DFT results

Formula; Case; Functional; Remark; Result
gaseous Sc(MeCp)3; name: tris(methylcyclopentadienyl)scandium; B2GP-PLYP-D3(BJ)//ωB97X-D3(BJ); not checked against measurements; "vertical ionization potential 6.54 eV; adiabatic ionization energy 6.41 eV; vertical first electron affinity 0.08 eV; adiabatic electron affinity 0.34 eV; vertical detachment energy of the anion 0.37 eV"
gaseous Hf(NMe2)(OMe); name: (dimethylamido)(methoxo)hafnium; ωB97M-V//ωB97X-D3(BJ); not checked against measurements; "vertical ionization potential 6.36 eV; adiabatic ionization energy 6.02 eV"
gaseous CrOF2; name: difluorooxochromium; CCSD(T)//ωB97X-D3(BJ); "not checked against measurements; spin-contaminated"; "vertical ionization potential 11.75 eV; adiabatic ionization energy 11.21 eV"
gaseous Zn(SH)2; name: bis(sulfanyl)zinc; CCSD(T)//ωB97X-D3(BJ); not checked against measurements; "vertical ionization potential 9.88 eV; adiabatic ionization energy 9.68 eV; adiabatic electron affinity 0.64 eV; vertical detachment energy of the anion 1.77 eV"
gaseous AlCl2(NH3); name: amminedichloroaluminium; B2GP-PLYP-D3(BJ)//ωB97X-D3(BJ); not checked against measurements; "vertical ionization potential 7.34 eV; adiabatic ionization energy 6.08 eV; vertical first electron affinity 0.76 eV; adiabatic electron affinity (anion is a weakly bound complex of fragments) 1.33 eV; VDE (anion optimizes to a loose complex of fragments) 3.02 eV"
gaseous TiEtCl2; name: dichloro(ethyl)titanium; PBE0-D3(BJ)//ωB97X-D3(BJ); not checked against measurements; "vertical ionization potential 7.82 eV; adiabatic ionization energy 7.60 eV; vertical first electron affinity 0.86 eV; EA_ad (rearranged anion structure) 1.41 eV; VDE of the anion after isomerisation 1.87 eV"
gaseous Si(O)HBr; name: bromohydridooxosilicon; CCSD(T)//ωB97X-D3(BJ); -; vertical ionization potential 11.08 eV
gaseous SeBr3; name: selenium tribromide; PBE0-D3(BJ)//ωB97X-D3(BJ); not checked against measurements; "vertical ionization potential 8.92 eV; adiabatic ionization energy 7.95 eV; vertical first electron affinity 2.95 eV; adiabatic electron affinity 3.78 eV; vertical detachment energy of the anion 4.04 eV"
gaseous ZnCl2(OMe2); name: dichloro(dimethyl ether)zinc; ωB97M-V//ωB97X-D3(BJ); not checked against measurements; "vertical ionization potential 10.78 eV; adiabatic ionization energy 10.09 eV; adiabatic electron affinity (anion is a weakly bound complex of fragments) 0.63 eV; VDE (anion optimizes to a loose complex of fragments) 2.57 eV"
gaseous MoCp(OMe); name: (cyclopentadienyl)(methoxo)molybdenum; PBE0-D3(BJ)//ωB97X-D3(BJ); not checked against measurements; "vertical ionization potential 6.05 eV; adiabatic ionization energy 5.88 eV; vertical first electron affinity 0.24 eV; adiabatic electron affinity 0.30 eV; vertical detachment energy of the anion 0.28 eV"
gaseous BMe2Et; name: ethyldimethylborane; PBE0-D3(BJ)//ωB97X-D3(BJ); -; "vertical ionization potential 10.08 eV; adiabatic ionization energy 9.13 eV"
gaseous SiH2Me; name: dihydrido(methyl)silicon; B2GP-PLYP-D3(BJ)//ωB97X-D3(BJ); not checked against measurements; "vertical ionization potential 8.15 eV; adiabatic ionization energy 7.28 eV; vertical first electron affinity 0.46 eV; vertical detachment energy of the anion 1.51 eV"
gaseous TiBr2; name: titanium dibromide; ωB97M-V//ωB97X-D3(BJ); -; vertical ionization potential 8.42 eV
gaseous GeH2(OH2); name: aquadihydridogermanium; ωB97M-V//ωB97X-D3(BJ); not checked against measurements; "vertical ionization potential 8.46 eV; adiabatic ionization energy 7.72 eV; adiabatic electron affinity (anion is a weakly bound complex of fragments) 0.95 eV; VDE (anion optimizes to a loose complex of fragments) 1.45 eV"
gaseous Nb(NtBu); name: (tert-butylimido)niobium; r²SCAN-D4//ωB97X-D3(BJ); not checked against measurements; "vertical ionization potential 6.48 eV; adiabatic ionization energy 6.47 eV; vertical first electron affinity 0.64 eV; adiabatic electron affinity 0.69 eV; vertical detachment energy of the anion 0.68 eV"
gaseous Si2HCl5; name: pentachlorodisilane; B2GP-PLYP-D3(BJ)//ωB97X-D3(BJ); -; "vertical ionization potential 10.44 eV; adiabatic ionization energy 9.65 eV; adiabatic electron affinity 0.99 eV"
gaseous Ni(MeCp)H; name: hydrido(methylcyclopentadienyl)nickel; PBE0-D3(BJ)//ωB97X-D3(BJ); not checked against measurements; "vertical ionization potential 8.03 eV; adiabatic ionization energy 7.61 eV; vertical detachment energy of the anion 1.40 eV"
gaseous IrO2Cl; name: chlorodioxoiridium; r²SCAN-D4//ωB97X-D3(BJ); "not checked against measurements; the double hybrid and the other functionals disagree"; vertical ionization potential 10.25 eV
gaseous MnBr(CO); name: bromo(carbonyl)manganese; ωB97M-V//ωB97X-D3(BJ); not checked against measurements; "vertical ionization potential 7.64 eV; adiabatic ionization energy 7.10 eV"
gaseous Cu(hfac)(vtms); name: (hexafluoroacetylacetonato)(vinyltrimethylsilane)copper; ωB97M-V//ωB97X-D3(BJ); "not checked against measurements; the double hybrid and the other functionals disagree"; "vertical ionization potential 8.94 eV; adiabatic ionization energy 8.25 eV"
gaseous TiCl3(OH); name: trichloro(hydroxo)titanium; PBE0-D3(BJ)//ωB97X-D3(BJ); not checked against measurements; "vertical ionization potential 11.17 eV; adiabatic ionization energy 10.78 eV; vertical first electron affinity 1.71 eV; adiabatic electron affinity 2.32 eV; vertical detachment energy of the anion 2.89 eV"
gaseous NiOCl; name: chlorooxonickel; PBE0-D3(BJ)//ωB97X-D3(BJ); not checked against measurements; "vertical ionization potential 11.16 eV; vertical first electron affinity 3.20 eV; adiabatic electron affinity 3.18 eV; vertical detachment energy of the anion 3.27 eV"
gaseous Zn(OSiH3); name: (siloxo)zinc; CCSD(T)//ωB97X-D3(BJ); not checked against measurements; "vertical ionization potential 8.95 eV; vertical first electron affinity 1.88 eV; adiabatic electron affinity 2.10 eV; vertical detachment energy of the anion 2.54 eV"
gaseous CrO2H(OiPr); name: hydrido(isopropoxo)dioxochromium; B2GP-PLYP-D3(BJ)//ωB97X-D3(BJ); "not checked against measurements; the double hybrid and the other functionals disagree; spin-contaminated; an electronic state is unsure"; vertical ionization potential 14.31 eV
gaseous BH2(tBu); name: (tert-butyl)borane; CCSD(T)//ωB97X-D3(BJ); -; vertical ionization potential 10.47 eV
gaseous AlH(vinyl); name: hydrido(vinyl)aluminium; PBE0-D3(BJ)//ωB97X-D3(BJ); not checked against measurements; "vertical ionization potential 7.50 eV; adiabatic ionization energy 6.72 eV; vertical first electron affinity 0.56 eV; adiabatic electron affinity 0.98 eV; vertical detachment energy of the anion 1.28 eV"
gaseous IrI3; name: iridium triiodide; r²SCAN-D4//ωB97X-D3(BJ); "not checked against measurements; includes a large, rough spin-orbit shift; a ground state's spin is unsure"; vertical ionization potential 7.93 eV
gaseous RhF4; name: rhodium tetrafluoride; B2GP-PLYP-D3(BJ)//ωB97X-D3(BJ); not checked against measurements; "vertical ionization potential 12.57 eV; vertical first electron affinity 4.52 eV; adiabatic electron affinity 4.85 eV; vertical detachment energy of the anion 5.12 eV"
gaseous InF(NH2)2; name: diamidofluoroindium; CCSD(T)//ωB97X-D3(BJ); not checked against measurements; "vertical ionization potential 10.01 eV; adiabatic ionization energy 9.10 eV; adiabatic electron affinity 0.99 eV; vertical detachment energy of the anion 2.02 eV"
gaseous SiHFCl; name: chlorofluorosilyl radical; ωB97M-V//ωB97X-D3(BJ); not checked against measurements; "vertical ionization potential 9.11 eV; vertical first electron affinity 1.32 eV; vertical detachment energy of the anion 2.79 eV"
gaseous ReO2F; name: fluorodioxorhenium; r²SCAN-D4//ωB97X-D3(BJ); not checked against measurements; "vertical ionization potential 10.11 eV; adiabatic ionization energy 9.93 eV; vertical first electron affinity 1.78 eV; adiabatic electron affinity 2.12 eV; vertical detachment energy of the anion 2.37 eV"
gaseous P2; name: diphosphorus; r²SCAN-D4//ωB97X-D3(BJ); this method's mean absolute error is over its lab check's limit; vertical ionization potential 10.59 eV